Formula  Symmetry  Method  Energy relative to the C2 structure [meV/atom]
SiO2  I41/amd  BLYP+D4  104.5